First-principles data

Crystal, Theory, Remark, Result
hexagonal NbN(10-10)/Ru2B3(10-12), r2SCAN+rVV10, -, separation work 2.81 J m-2; shortest nearest-neighbor distance across the interface 1.45 Å; Φ(film) − Φ(substrate) 0.22 eV
tetragonal MoO2(100)/InGaZnO4(11-20), r2SCAN+rVV10, this method failed a lab check: work of separation, separation work 0.99 J m-2
Rh(111) on MgSiN2(100) (β-NaFeO2 structure), r2SCAN+rVV10, this method failed its lab check, ideal work of separation (W_sep) 2.55 J m-2; work of adhesion (limited to the metal's work of cohesion) 2.55 J m-2; Young–Dupré contact angle 93 degrees
CsN3(100)/Cu2CdSiS4(010), r2SCAN+rVV10, -, separation work 0.50 J m-2; shortest nearest-neighbor distance across the interface 2.04 Å; interface dipole potential -1.58 eV